DFT results

PBE predicts that RhCoAs(010) in Pnma (3.8 Å film) has an avg. NN distance r$_{NN}$ of 2.421 Å, a film thickness (nucleus to nucleus) of 2.418 Å and a shortest nearest-neighbor distance of 2.384 Å.

rev-vdW-DF2 predicts that an atomically thin sheet of CrOCl (chromium(III) oxide chloride) in Pmmn (1 layer) has an avg. NN distance r$_{NN}$ of 2.091 Å, a vertical height h between the lowest and highest atoms of 5.088 Å, a lattice parameter a of 3.182 Å and a b-axis lattice constant of 3.851 Å.

r2SCAN gives the (11-20) surface of Cd4HgS5 in R3m (4.1 Å film) an avg. NN distance r$_{NN}$ of 2.465 Å, a film thickness (nucleus to nucleus) of 2.522 Å and a shortest nearest-neighbor distance of 2.455 Å.

PBE gives B19 MoIr(100) in Pmma (11.1 Å film) an avg. NN distance r$_{NN}$ of 2.667 Å, a film thickness (nucleus to nucleus) of 8.806 Å and a shortest nearest-neighbor distance of 2.641 Å.